First-principles data

Task: estimate the HSE06 hybrid DFT result for K3Ag(SO4)2 (P-3m1).
Answer: calculated band gap 5.6 eV

Q: What does r2SCAN+rVV10 give for CsRbTlBi (Imm2)?
A: The calculated band gap is 0.0 eV.

As measured, GeSe (orthorhombic, Pnma) has a band gap of 1.1 eV (indirect).
Q: What does HSE06 hybrid DFT give for germanium selenide (Pmmn)?
A: The calculated band gap is 0.4 eV.

Q: What does r2SCAN meta-GGA give for Co4ZnGa3 (R-3m)?
A: The calculated band gap is 0.0 eV.

Task: estimate the HSE06 hybrid DFT result for C12H16OSe2 (P-1).
Answer: calculated band gap 3.9 eV

Task: estimate the HSE06 hybrid DFT result for CsLiTlCl3 (P21/m).
Answer: calculated band gap 4.7 eV

Q: What does HSE06 hybrid DFT give for C20H20MnN6O10 (P-1)?
A: The calculated band gap is 1.8 eV.

Q: What does HSE06 hybrid DFT give for Sr2Cu4AuSb3 (P-4m2)?
A: The calculated band gap is 0.0 eV.

Task: estimate the HSE06 hybrid DFT result for CuP3O9 (Cc).
Answer: calculated band gap 2.4 eV

Task: estimate the r2SCAN meta-GGA result for MgIrGa5 (P4/mmm).
Answer: calculated band gap 0.0 eV

Q: What does r2SCAN meta-GGA give for Sr4InP (C2/c)?
A: The calculated band gap is 0.0 eV.

Q: What does HSE06 hybrid DFT give for CsPuH2Br8 (P-1)?
A: The calculated band gap is 1.5 eV.

Q: What does HSE06 hybrid DFT give for Rb2NpW3O12 (R-3m)?
A: The calculated band gap is 2.3 eV.

Q: What does r2SCAN meta-GGA give for ZrAuZn4 (P6/mmm)?
A: The calculated band gap is 0.0 eV.

Task: estimate the HSE06 hybrid DFT result for Fr2CuAsBr6 (Fm-3m).
Answer: calculated band gap 1.0 eV

Task: estimate the HSE06 hybrid DFT result for AgCd3Zr3F20 (P63/m).
Answer: calculated band gap 2.9 eV